Calculated properties

Q: What does PET-OMAD-S (machine-learned potential) give for CuInW₂O₈ (C2/c) (ε_biax = -1% in the (001) plane)?
A: The ΔE vs. the undeformed cell is 1.268 meV/atom and the average of the two in-plane principal stresses (tension taken as positive) is -1.783 GPa.

Q: What does r2SCAN+D3(BJ) give for antimony selenoiodide (Pnma) (-0.5% strain applied along the [100] axis) (remark: doubtful: it includes the strain energy of another functional's geometry)?
A: The ΔE vs. the undeformed cell is 0.720 meV/atom.

Q: What does MACE-MPA-0 (machine-learned potential) give for BaSrZr2O6 (Amm2) (+1.5% uniaxial strain along [010])?
A: The ΔE vs. the undeformed cell is 2.095 meV/atom and the σ (uniaxial, tension positive) is 2.954 GPa.

Task: estimate the PET-MAD-S 1.6 (machine-learned potential) result for Li₇TaO₆ (R3) (+3% strain applied along the [0001] axis).
Answer: ΔE vs. the undeformed cell 3.790 meV/atom and σ (uniaxial, tension positive) 4.401 GPa

Q: What does PET-OMAD-S (machine-learned potential) give for GeCSe₄ (Cc) (+1.12% [100]/[010] shear strain)?
A: The ΔE vs. the undeformed cell is 0.133 meV/atom and the shear stress is 0.168 GPa.

Q: What does PET-OMat-S (machine-learned potential) give for neodymium oxychloride (P4/nmm) (+1.5% axial strain along [100] at fixed cross-section)?
A: The ΔE vs. the undeformed cell is 1.701 meV/atom and the σ (uniaxial, tension positive) is 1.885 GPa.

Q: What does optB88-vdW give for ordered Mg₀.₅Zn₀.₅O (R3̄m) (ε_biax = +2.4% in the (0001) plane)?
A: The ΔE vs. the undeformed cell is 12.31 meV/atom and the average of the two in-plane principal stresses (tension taken as positive) is 8.016 GPa.

Q: What does PET-OMat-S (machine-learned potential) give for Sc5In2N7 (I4/mmm) (-0.75% biaxial strain in the (001) plane)?
A: The ΔE vs. the undeformed cell is 1.550 meV/atom and the average of the two in-plane principal stresses (tension taken as positive) is -2.822 GPa.

Task: estimate the GFN1-xTB (tight binding) result for SnSi7C8 (P3m1) (+3% uniaxial strain along [11-20]).
Answer: ΔE vs. the undeformed cell 10.76 meV/atom and σ (uniaxial, tension positive) 9.874 GPa

Task: estimate the PBEsol result for Ga₂AlAs₃ (P3m1) (-1% strain applied along the [112̄0] axis).
Answer: ΔE vs. the undeformed cell 0.801 meV/atom and σ (uniaxial, tension positive) -1.111 GPa

Task: estimate the MACE-MPA-0 (machine-learned potential) result for InGa₂AlO₆ (R3) (+1% (0001) biaxial strain, out-of-plane dimension fixed).
Answer: ΔE vs. the undeformed cell 3.136 meV/atom and average of the two in-plane principal stresses (tension taken as positive) 4.670 GPa

Task: estimate the PBE+D3(BJ) result for sylvanite (AuAgTe₄) (ε_biax = -4.5% in the (100) plane) (remark: doubtful).
Answer: ΔE vs. the undeformed cell 18.16 meV/atom